formula, symmetry, case, method, remark, result, measured
Ti3Co5B2, P4/mbm, "neutral C_i center, 40-atom supercell", DFT-r2SCAN, -, largest shift of a host atom 0.300 Å, -
BaCd, -, "slab cut parallel to the (110) plane, thickness ~9 Å, Sr replacing the outermost Ba atoms", DFT-r2SCAN, -, work function 2.87 eV, -
LaCu3O4, Pm-3n, -, DFT-r2SCAN, -, density of states within about 0.4 eV of the Fermi level 0.405 states/eV per atom, -
In2CoNiSb2, -, "slab cut parallel to the (11-20) plane, around 9 Å thick, {110} surface in the parent cubic setting, substitutional Au on the outermost Co sites", HISS, -, calculated band gap 0.00 eV, -
Ag3Cu(110) surface, P4/mmm, 6.0 Å thick film, DFT-HSE06, -, work function 4.12 eV, -
HfAuAl, F-43m, "neutral Au_Al center, vs. pure elements, 48 atoms/cell", DFT-HSE06, doubtful: it includes the strain energy of another functional's geometry, defect formation energy 1.85 eV, -
LiSrHTa2O7, Ama2, "Ru_Ta center (6-fold site), Ru doping level: 25%", DFT-HSE06, "doubtful: differences from other cells or methods may come from unequal k-meshes, smearings or other settings", largest spin moment on one atom 1.751 μB, -
Y4In2O9, Cm, -, TM, doubtful: it includes the strain energy of another functional's geometry, energy of mixing from Y2O3 and In2O3 in the C2/m structure 33.18 meV/atom, -
Sr2NF, -, "slab cut parallel to the (001) plane, approximately 13 Å thick", HISS+SOC, -, calculated smallest direct gap 1.927 eV, -
I, Cmcm, "neutral I_i center, 32-atom supercell", SCAN, -, calculated widest gap near the Fermi level 0.392 eV; calculated gap between filled and empty levels 0.000 eV, undoped I (Cmce): band gap 1.24 eV
CaLa2Ir, -, "slab cut parallel to the (11-20) plane, around 8 Å in thickness, indices relative to the ordered structure's axes, outermost Ca exchanged for Y", DFT-PBEsol, doubtful, density of states within about 0.2 eV of the Fermi level 1.418 states/eV per atom; largest spin moment on one atom 0.533 μB, -
Sr6AuN, C2/m, "neutral Sr interstitial, 32-atom cell, from the pure elements", SOGGA, doubtful: it includes the strain energy of another functional's geometry, defect formation energy 1.34 eV, -
ZnGeO3, Pnma, "(001) surface, 10.0 Å film", DFT (LDA), doubtful: it includes the strain energy of another functional's geometry, surface energy 1.80 J/m², -
diamond cubic Si, Fd-3m, "Fe substituting for Si, 1 in 32", B1WC, -, calculated widest gap near the Fermi level 1.236 eV; calculated gap between filled and empty levels 1.236 eV, "undoped Si (cubic, Fd-3m): band gap 1.12 eV (298 K)"
Ti3Pd4, R-3, "Co_Pd center (8-fold site), 1 of 16 replaced", r²SCAN+rVV10, -, substitution energy 0.50 eV, -
TaPd2Cu, I4/mmm, "(100) surface, 3.8 Å film", DFT-PBEsol, -, surface energy 2.37 J/m², -